First-principles data

one Cl atom replacing one O atom in amorphous In-Ga-Zn oxide (In:Ga:Zn atomic ratio 4:2:3) | HSE06 (relaxed in HSE06) (remark: a learned potential made the glass; not checked against measurements) | standard deviation across sites of the reaction energy ΔE for V_O (q = +2) + ½Cl<sub>2</sub> → filled vacancy (q = +1) at E<sub>F</sub> = E<sub>CBM</sub>: 0.51 eV
N on O's site in amorphous Ga-Zn oxide (Ga:Zn = 5:1) | hybrid DFT (HSE06) (remark: a learned potential made the glass; not checked against measurements, and a related check on crystals missed) | standard deviation across sites of the reaction energy ΔE for V_O (q = 0) + ½N<sub>2</sub> → filled vacancy (q = -1) at E<sub>F</sub> = E<sub>CBM</sub>: 0.42 eV